Computed values

Within RPBE at r²SCAN's lattice, N on O's site in α-quartz SiO2 [P3221] (charge 0, C1 symmetry, atom: the defect's N, with 2 Si as neighbours) is found to have a largest wavenumber from the one-atom partial Hessian (rest of the lattice frozen) of 943 cm^-1.
Within r2SCAN, Au on Si's site next to C on Si's site in diamond cubic Si [Fd-3m] (charge -1, C3v symmetry, atom: the defect's C, with 3 Si and 1 Au as neighbours) is found to have a largest wavenumber from the one-atom partial Hessian (rest of the lattice frozen) of 624 cm^-1, an Einstein wavenumber along the intermediate principal axis (all other atoms fixed) of 623 cm^-1 and a single-atom vibrational frequency in the softest direction with all other atoms frozen of 456 cm^-1.